Computed values

PET-OMAD-S (machine-learned potential) gives a neutral V(S) center in tetragonal SSiY2 (space group I4_1/amd) (32 atoms per supercell, pure elements as reference) an E_f of 4.79 eV.